1. isolated slab with 6 metal-atom layers built from bulk P21/c Hf₀.₅Zr₀.₅O₂ in the (001) orientation, Hf and Zr in alternate planes, with 1 NH3 taken up on each face per 27 Å² cell: one-shot HSE06 on r2SCAN+rVV10 orbitals and geometries (remark: not checked against measurements) surface energy (mean of both faces, relative to the crystal and free NH3 at 0 K) 0.81 J/m², energy relative to the bulk monoclinic (P21/c) phase and free NH3 at 0 K 222.8 meV per cation, energy of the crystal that it was cut from relative to the bulk monoclinic (P21/c) phase 0.1 meV per cation, energy change from the bare film (per NH3 taken up, negative if favorable) -1.226 eV
2. isolated slab with 8 metal-atom layers built from bulk P21/c ZrO₂ in the (001) orientation, bare: r2SCAN+rVV10 (remark: not checked against measurements) surface energy (mean of both faces) 1.83 J/m², energy relative to the bulk monoclinic (P21/c) phase 383.9 meV per cation, magnitude of the difference between its faces' vacuum levels 0.00 eV
3. free-standing HfO₂ slab (parent phase: tetragonal P42/nmc, orientation: (100), cation layers: 8), indexed on a 3.6 × 3.6 × 5.2 Å cell, with 5 H2O taken up on each face per 37 Å² cell: LDA on r2SCAN+rVV10 geometries (remark: the same calculation in r2SCAN+rVV10 missed its lab check; it may have no barrier to the lower form; only metastable) surface energy (mean of both faces, relative to the crystal and free H2O at 0 K) -1.42 J/m²